Crystal	Symmetry	Functional	Calculated band gap [eV]
CdLi	Pm-3m	revPBE	0.00
BeBaTe2	R-3m	HSE06@PBE	1.22